compound; symmetry; system; functional; remark; result
dinickel boride; I4/mcm; substitutional P on the B site (PB), substituted fraction x = 1/8; r2SCAN+rVV10; -; substitution energy -0.08 eV
(110) Ta2NbC3 surface; I4/mmm; 8.9 Å thick layer; PW91; -; electronic density of states near the Fermi level (within about 0.2 eV) 0.348 states/eV per atom
Zr2SnMoTe8; P2/m; -; DFT-r2SCAN; not the ground state; total magnetic moment per atom 0.11 Bohr magnetons per atom
VCoSi; Pnma; (010) surface, 3.5 Å film; DFT-r2SCAN; doubtful; electronic density of states near the Fermi level (within about 0.2 eV) 0.695 states/eV per atom
(100) CdBiS2Br surface; C2/m; 19.9 Å thick layer; DFT-PBE; -; electron affinity 4.22 eV
CrB-type NbB; Cmcm; (001) surface, 4.7 Å film; DFT-PBE; -; electronic density of states near the Fermi level (within about 0.2 eV) 0.384 states/eV per atom
gupeiite (triiron silicide); -; (110) face, 3.9 Å thick layer; BLYP; -; total magnetic moment per atom 1.65 Bohr magnetons per atom
(11-20) Ge2SbAuTe5 surface; P3m1; 8.5 Å thick layer; DFT-PBE; -; electronic density of states near the Fermi level (within about 0.2 eV) 0.420 states/eV per atom